Simulation summary

Q: What does r2SCAN with HSE06 band edges give for a S vacancy in stannite Cu2HgSnS4 (at the chemical potential limit most favorable to the defect)?
A: The formation energy with Fermi level in mid gap is 0.83 eV.

Task: estimate the r²SCAN result for a random alloy of SrInYO4 (space group Pnma).
Answer: formation energy -2.92 eV per atom

Q: What does r2SCAN with HSE06 band edges give for Nb on Hf's site in SrCa3Hf4O12 (space group Pm) (site 2c at 0.49 0.25 0.96) (remark: further charges may be stable)?
A: The emission width at 300 K (hole capture at charge 0) is 0.72 eV.

Q: What does r²SCAN give for a neutral As vacancy in NiPdAs (space group P-62m) (site 2c at 1/3 2/3 0, As-rich)?
A: The unrelaxed formation energy is 1.28 eV and the change of net moment is 0.0 μB.

Q: What does r2SCAN+rVV10 give for a (010) slab of monoclinic C8H12Li2N2O13 (space group No. 11) (terminated by HO2 (out of C2HO2) over 2 H, 2 C (out of C2HO2), O, O, O, 2 C, 3 H, Li2O3N2, 3 H, 2 C, O, O, O and C2HO2)?
A: The calculated gap at face is 2.54 eV.

Task: estimate the r2SCAN+rVV10 with HSE06 band edges result for As on Te's site in BiGaTe (space group Cm) (site 2a at 0.25 0 0.68).
Answer: unpaired electrons (charge 0) 1 and unpaired electrons (charge -1) 0.00

Task: estimate the r²SCAN result for the (001) surface of Sm3Ir (space group Pnma) (ending in Ir over Sm).
Answer: outer atoms move out from slab middle (Ir) -0.65 Å

Q: What does r2SCAN+rVV10 give for the (013) surface of HgGeS (space group Pmmn) (ending in S over Hg)?
A: The outer atoms move out from slab middle (S) is 0.12 Å.

Q: What does HSE give for a (010) slab of orthorhombic BaMgTe2O7 (space group No. 40) (terminated by Ba over 2 O, from the bulk band edges)?
A: The electron affinity is 2.26 eV.

Q: What does r2SCAN+rVV10 with HSE06 band edges give for an Ag-on-As antisite in monoclinic K2AgAs3Se6 (space group No. 14) (Wyck. 4e, frac. coords 0.28 0.09 0.66, defect's lowest-energy growth limit)?
A: The formation energy with Fermi level in mid gap is 0.81 eV.

Q: What does r²SCAN give for a dilute In solute in tetragonal BaNb7O9 (space group No. 123) (remark: it replaces Ba)?
A: The heat of solution at saturation is 1.72 eV and the change of volume is -0.5 Å³ per solute atom.

Q: What does r2SCAN with HSE06 band edges give for Se vacancy in Zn3GaAlSe6 (space group R3) (site 3a at 0 0 0.29) (remark: further charges may be stable)?
A: The transition level above valence band (+2/0) is 1.24 eV, the transition level below conduction band (+2/0) is 1.34 eV, the transition level above valence band (0/-2) is 2.14 eV and the transition level below conduction band (0/-2) is 0.44 eV.